Calculations on orthorhombic AgMnO4V (Pnma) with Boltzmann equation in r2SCAN+U yield a mode-averaged phonon linewidth normalized by frequency at room temperature in r2SCAN with a Hubbard U correction of 12.8 %.
Calculations on orthorhombic Ni11O13Zn2 (Immm) with Boltzmann equation in r2SCAN+U yield a mode-averaged phonon linewidth normalized by frequency at room temperature in r2SCAN with a Hubbard U correction of 1.9 %.
Calculations on monoclinic La4MgMo2O12 (C2/m) (temperature: 300) with Boltzmann equation in r2SCAN+U yield a mode-averaged phonon linewidth normalized by frequency at room temperature in r2SCAN with a Hubbard U correction of 10.5 %.
Calculations on rhombohedral GeNiO3 (R-3) (temperature: 300) with Boltzmann equation in r2SCAN+U yield a mode-averaged phonon linewidth normalized by frequency at room temperature in r2SCAN with a Hubbard U correction of 1.2 %.